Calculated properties

DFT-PBEsol run on hcp Na (remark: doubtful) finished: average nearest-neighbor distance ⟨dNN⟩ = 3.711 Å, c-axis length = 6.095 Å, closest interatomic contact involving sodium = 3.711 Å [experiment: a = 3.767, c = 6.154 Å (hcp A3, below 51 K)]
DFT-PBE run on TaNiSi2 (Pmn21), on the lattice of HfNiSi2 (remark: doubtful: a control may not isolate what it is meant to, or may not be quite as described) finished: average nearest-neighbor distance ⟨dNN⟩ = 2.406 Å, avg. NN distance at the Ta site (16 neighbors) = 3.029 Å
DFT-r2SCAN run on NiIn2O4 (I4/mmm), on the lattice of NiY2O4 finished: average nearest-neighbor distance ⟨dNN⟩ = 2.000 Å, average distance from the In site to its first coordination shell = 2.085 Å
DFT-PBEsol run on ordered In0.5Ga0.5P0.5Sb0.5 (R3m), ε = +2.25% along [0001], all other strain components zero finished: average nearest-neighbor distance ⟨dNN⟩ = 2.575 Å, distance from indium to the closest atom in its first coordination shell = 2.563 Å, longest center-to-vertex distance in the In coordination polyhedron = 2.746 Å